Relaxed structures from a DFT study of the gas-phase ligand exchange AlHCl2 + AlH3 → AlH2Cl + AlH2Cl

They can include metastable forms and fragments. Learned potentials proposed many of the starting structures.

The products' complex (2 Al, 2 Cl and 4 H atoms, singlet), relaxed in ωB97X-D3(BJ):
8
pbc="F F F"
Al 0.243 1.074 -0.661
Cl 1.092 2.586 0.51
Cl -1.093 -2.598 -0.496
H -0.084 1.182 -2.186
Al -0.244 -1.073 0.658
H 0.089 -1.169 2.183
H 1.058 -0.399 -0.26
H -1.062 0.396 0.251

The reactants' complex (2 Al, 2 Cl and 4 H atoms, singlet), relaxed in ωB97X-D3(BJ):
8
pbc="F F F"
Al 0.236 0.023 1.163
Cl -0.317 -1.617 2.316
Cl 1.183 1.687 1.972
H 1.024 -0.488 -0.268
Al -0.273 -0.024 -1.345
H -1.047 0.495 0.133
H -0.989 -1.334 -1.837
H 0.183 1.257 -2.133
